Si(100)-(2×1), with one H on each dimer atom, reaction Si-H* + hexyne → Si-(hexyne·H)* (hexyne = 3-hexyne), 1.18 nm² cell, gas at 10 Pa
functional: transition-state theory on ωB97M-V//r²SCAN+rVV10
remark: r2SCAN+rVV10 missed its lab check on sticking probabilities; a higher saddle may lie on the way; an unconfirmed saddle
Arrhenius activation energy of the reaction from the adsorbed state (250 °C): 1.78 eV
log10 of the rate constant of the reaction from the adsorbed state in s⁻¹ (250 °C): -5.8
log10 of the reverse rate constant in s⁻¹ (250 °C): -19.0
log10 of the reaction probability per collision (250 °C): -18.8

KNbO3 crystallizing in the ilmenite structure type, stress-free
functional: r²SCAN+rVV10
remark: not checked against measurements; the ilmenite-type cell's phonons weren't tested
energy relative to the perovskite phase: 257.6 meV per formula unit

N-for-O substitution in amorphous Ga-Zn oxide with 5 Ga to every 1 Zn, at an O site originally bonded to Ga at 1.85 Å, Ga at 1.85 Å, Ga at 1.89 Å
functional: HSE06 (relaxed in HSE06)
remark: a learned potential made the glass; not checked against measurements, and a related check on crystals missed; one site in one model
effective correlation energy U: -1.16 eV

α-cristobalite SiO2(101) with 4.9 Q3 silanols (single Si-OH) per nm², reaction O-Hf(C5H5)(NMe2)2* + H2S → O-Hf(C5H5)(NMe2)(SH)* + HNMe2 (co-reactant's ligand exchange; following O-H* + HfCp(NMe2)3 → O-Hf(C5H5)(NMe2)2* + HNMe2; the grafted Hf is bonded to one O of the surface), 1.63 nm² cell
functional: r²SCAN+rVV10
remark: this method missed its lab check on barriers; a lower path may exist
activation barrier (from the adsorbed state): 0.64 eV
transition-state energy (relative to the separated reactants): 0.19 eV
reverse barrier (from the adsorbed products): 0.88 eV